First-principles data

| Compound | Symmetry | Case | Functional | Result |
|---|---|---|---|---|
| LuInF6 | P21/m, monoclinic | - | HSE06 | computed band gap 6.91 eV |
| CuAl3PN5 | C2221 | (501) surface | r2SCAN+rVV10 | surface energy γ 2.74 J/m² |
| Sr3U2N6 | C2/m | - | DD-r2SCANH with spin-orbit coupling | computed band gap 2.31 eV |
| Ba4CaLaFe6O16 | P4/mmm, tetragonal | - | r2SCAN+U | average volume per atom 13.1 Å^3/atom |
| CaNi5Pt42 | C2/m, monoclinic | - | r2SCAN | ρ_calc 19.56 g/cm3; decomposition energy (negative if stable) 27 meV atom⁻¹; energy of cohesion 5.59 eV per atom; Fermi-level density of states 1.18 per eV per atom |
| HfBeGe | P63/mmc | - | r2SCAN | ρ_calc 9.85 g/cm3; decomposition energy (negative if stable) 7 meV atom⁻¹; energy of cohesion 5.26 eV per atom; Fermi-level density of states 0.11 per eV per atom |
| AgMgAlS3 | Cc | - | r2SCAN+rVV10 | average volume per atom 21.6 Å^3/atom |
| CrSb2O6 | C2/c, monoclinic | - | r2SCAN+U | largest local moment 2.43 μB; magnetisation μ_0M 0.00 T; energy advantage of parallel spin alignment over the best alternative arrangement -8 meV per magnetic atom |
| CaScS2 | R-3m, rhombohedral | - | r2SCAN | shear modulus 57 GPa; tensile modulus 139 GPa |
| Ca2Cd15Al2Si6O32 | P-1, triclinic | - | r2SCAN | ρ_calc 5.30 g/cm3; decomposition energy (negative if stable) 65 meV atom⁻¹; energy of cohesion 4.70 eV per atom |
| RbK2GaO(O2)2 | Cmc21, orthorhombic | - | r2SCAN | ρ_calc 3.38 g/cm3; decomposition energy (negative if stable) 124 meV atom⁻¹; energy of cohesion 3.53 eV per atom |
| Ag3Zn | P63/mmc | - | r2SCAN | computed band gap 0.00 eV |
| Gd7Cu16MgO32 | P1, triclinic | - | r2SCAN+U | computed band gap 0.21 eV |
| Mo2Se3S4 | C2, monoclinic | - | r2SCAN+rVV10 | magnetization M 0.00 Bohr magnetons per atom |
| BaNbCN | P4/nmm, tetragonal | - | r2SCAN | shear modulus 38 GPa |
| MnNi2In2 | P-3m1 | - | r2SCAN | ρ_calc 8.14 g/cm3; decomposition energy (negative if stable) 50 meV atom⁻¹; energy of cohesion 3.65 eV per atom; Fermi-level density of states 0.36 per eV per atom |